Calculated properties

otherwise H-saturated Si(001)(2×1) containing rebonded SB steps, reaction Si2H6(g) → Si2H5* + H* (dissociative adsorption; Si2H5 goes to the Ge atom and H to the Si atom) at two neighbouring rebonded atoms at a step's foot (bare Si and bare Ge), 4.73 nm² cell by rev-vdW-DF2//r2SCAN+rVV10 (remark: not checked against measurements) → adsorption energy before reaction (negative if bound) -0.71 eV, reaction energy (from the separated reactants to the product) -2.37 eV
gaseous Te(NMe2), name: (dimethylamido)tellurium by PBE0-D3(BJ)//ωB97X-D3(BJ) (remark: not checked against measurements) → vertical ionization energy 7.47 eV, adiabatic ionization energy 7.49 eV, vertical electron affinity 1.10 eV, adiabatic electron affinity 1.53 eV, anion vertical detachment energy 1.72 eV
GaAl7N8 (Cm), Cr on Al's site, an ordered alloy, on the 4b site with 4 N neighbours at a mean 1.89 Å by HSE06 hybrid DFT (remark: less sure for a partly filled d or f shell; the host's gap may be too narrow; this method missed its lab check) → transition level above valence band (+1/0) 2.40 eV, transition level below conduction band (+1/0) 2.83 eV, transition level above valence band (0/-1) 3.64 eV, transition level below conduction band (0/-1) 1.59 eV
a-In–Ga–Zn–O with cation ratio In:Ga:Zn = 1:3:2, O atom (neighbours Ga at 1.86 Å (which has 4 O), Ga at 1.92 Å (5 O), In at 2.13 Å (5 O)), defect-free, quenched sample 7 by r2SCAN meta-GGA (remark: not checked against measurements; a learned potential made the glass) → initial-state O 1s binding-energy shift (relative to its element's mean in the defect-free film) 0.10 eV
α-Al2O3 (R-3c), Mg on Al's site, charge 0, spin 1/2, about C1 symmetry by PBEsol on HSE06 geometries → net spin on all the Al atoms -0.01 electrons, net spin on all the Mg atoms 0.00 electrons, net spin on all the O atoms 1.00 electrons
a-TiO2 (4.1 OH/nm²), reaction [C5H6N]* + Ru(tmm)(CO)3 → [C5H6N]Ru(tmm)(CO)2* + CO (Ru(tmm)(CO)3 = tricarbonyl(trimethylenemethane)ruthenium) at a full inhibitor layer of pyridine (bound by pyridine + H* → C5H6N*; 1.4 per nm²), 1.46 nm² cell, gas at 10 Pa by transition-state theory on HSE06-D3(BJ)//r2SCAN+rVV10 (remark: not checked against measurements; from a constrained structure, not a true saddle; one patch of a glass that a learned potential made; the reference layer relaxed to a lower form; with estimated vibrations) → log10 of the rate constant of the reaction from the adsorbed state in s⁻¹ (250 °C) -11.8
wurtzite ZnO, K substitutional on Zn, in its lowest form at each charge by HSEsol (remark: not checked against measurements) → lowest principal value of the elastic dipole (positive if it expands the crystal) (charge 0) 11.8 eV, middle principal value of the elastic dipole (positive if it expands the crystal) (charge 0) 12.8 eV, highest principal value of the elastic dipole (positive if it expands the crystal) (charge 0) 14.5 eV
gaseous Si(O)MeCl, name: chloro(methyl)oxosilicon by binary-encounter-Bethe (BEB) theory on Hartree-Fock orbitals with an ωB97M-V threshold (remark: not checked against measurements) → peak total electron-impact ionization cross section 9.71 Å², electron energy at the peak of the ionization cross section 78 eV
C2H5 on the Al/Ir-terminated (110) surface of IrAl by RPBE//rev-vdW-DF2 (remark: the same calculation in rev-vdW-DF2 missed its lab check) → formation energy (against CH4(g) and H2(g)) 1.71 eV
reaction P(SH)(g) + e⁻ → P⁻(g) + SH(g) by B2GP-PLYP-D3(BJ)//ωB97X-D3(BJ) (remark: not checked against measurements; a ground state's spin is unsure) → thermochemical threshold energy at 0 K 2.00 eV
CoSi (cobalt monosilicide) (P213), Si-site Mo (Mo_Si) by DFT (PBEsol) (remark: not checked against measurements) → formation energy relative to that of Mo's most stable site (extreme Co-rich limit, where a native defect costs no energy) 0.00 eV, formation energy relative to that of Mo's most stable site (extreme Si-rich limit, where a native defect costs no energy) 2.14 eV, formation energy relative to that of Mo's most stable site (chemical potentials midway between their two extremes) 0.11 eV
HfSi (Pnma), (110) surface, outer planes as cut: Si/Hf/Hf/Si at depths of 0.0/0.4/0.9/1.4 Å, axes: 6.9 × 3.8 × 5.2 Å by RPBE//rev-vdW-DF2 (remark: not checked against measurements) → surface energy 1.64 J/m2
(Al, Ge)-codoped Pbcn HfO2 with 12.5% Al and 6.25% Ge on the cation sublattice and 3.12% compensating vacancies on the O sublattice, stress-free, one quasi-random Hf26Al4Ge2O62 cell by HSE06 on r2SCAN+rVV10 geometries (remark: not checked against measurements; the polar phase is strongly distorted) → energy relative to the polar Pca21 phase -42.9 meV per formula unit
the reaction Ir(hfac)(CO)2* + O* → Ir(CO)2* + CF3C(O)2CHC(CF3)O* on Ir(211), hfac: hexafluoroacetylacetonate by rev-vdW-DF2 (remark: this method puts whole depositions too far uphill) → reaction energy (each species adsorbed separately) 0.24 eV
the gas-phase reaction Al(CH2CHCH2)(C2H5)2 → Al(CH2CHCH2)(C2H5) + C2H5 by ωB97M-V//PBE0-D3(BJ) (remark: not checked against measurements) → reaction enthalpy at 298 K 317.8 kJ/mol
single gas-phase pair of neutral Ca and La atoms, lowest electronic state found, spin-unrestricted by scalar-relativistic CCSD(T) (remark: unlike r2SCAN's) → net number of unpaired spins (0.4 Å apart) 3, net number of unpaired spins (0.45 Å apart) 3, net number of unpaired spins (2 Å apart) 1, net number of unpaired spins (2.6 Å apart) 1
initially bare TiN(100), after replacing 11.2 N per nm² by 2 O each, 0.71 nm² cell by rev-vdW-DF2//r2SCAN+rVV10 (remark: a rebuilt layer, which a real surface needn't reach) → work function 3.98 eV, change in work function from the unmodified surface 0.80 eV
SiH(SiH3)2-H + NH3 (Si-H cleavage in water, Si cluster model), 3 further explicit waters, etchant at 1 mol/L, an alternative to the lowest path found, direct path with no adduct by DLPNO-CCSD(T)/CBS//B3LYP-D4 plus ωB97M-V/SMD solvation (remark: this method missed its lab check) → Gibbs energy barrier at 25 °C (largest rise from the reactants or any minimum reached first) 179.9 kJ/mol
α-cristobalite SiO2(101) with 4.9 single silanols per nm², surface O atom (bonded to H and Si, and to Al of the adsorbate; 0.1 Å above the adsorbate-free surface's top heavy atom) beside intact adsorbed AlCl, coverage 0.61 per nm² by PBEsol ΔSCF on r2SCAN+rVV10 geometries (remark: its lab check passed, but had no case like this; at best metastable, as a reacted form is lower) → core-level O 1s binding energy (from the vacuum level of the adsorbate-free surface, calibrated to one measured line) 539.25 eV, core-level O 1s binding-energy shift (relative to the substrate's own line) 1.31 eV
interstitial boron just below the copper (111) surface, 2.0 B atoms/nm², most stable site up to 2.15 Å deep by RPBE on rescaled rev-vdW-DF2 geometries (remark: the same calculation in rev-vdW-DF2 missed its lab check on pure metals) → absorption energy (B taken from gaseous BH3 minus 3/2 H2, negative if exothermic) 0.51 eV, energy relative to B on the surface -0.71 eV
Ca3Pd2 (R-3), r2SCAN structure by r2SCAN meta-GGA → mean Fermi velocity 4.66 ×10⁵ m/s
F⁻-induced Si–O bond scission in the SiO2 model cluster Si(OH)2F-OSiH3 in water, 3 further explicit waters, etchant at 1 mol/L, associative path by r2SCAN-D4/SMD//B3LYP-D4 (remark: this method missed its lab check; the change with temperature is unreliable) → log10 of the Eyring rate per bond in s⁻¹ (80 °C, 1 mol/L of etchant) 4.2
polar o-ZrO2 with 6.25% of the cations replaced by Bi and 1.56% of the O sites left vacant as compensation, stress-free, one quasi-random Zr30Bi2O63 cell, uniform polarization reversal with oxygen crossing the cation planes, through Pbcm by DFT-LDA (remark: not checked against measurements) → switching barrier 126.3 meV per formula unit, energy of the reversed state relative to the start, with the dopants left in place 0.9 meV per formula unit, spontaneous polarization (half the charge switched along c) 65.9 μC/cm²
a-In–Ga–Zn–O with cation ratio In:Ga:Zn = 2:1:3, Zn atom (bonded to 4 O and 1 H; to 4 O without the defect; 2.04 Å from the defect) at an O vacancy holding two H (charge 0; as two H on metals; the missing O was bonded to 1 In and 2 Zn; nearest metals Zn at 2.2 Å, In at 2.2 Å, Zn at 2.4 Å, In at 2.9 Å and Zn at 3.2 Å) by r2SCAN meta-GGA (remark: not checked against measurements; a learned potential made the glass; with the core hole its sign may differ) → initial-state Zn 1s binding-energy shift (relative to its element's mean in the defect-free film) -0.12 eV, initial-state Zn 1s binding-energy shift (relative to the same atom without the defect) -0.07 eV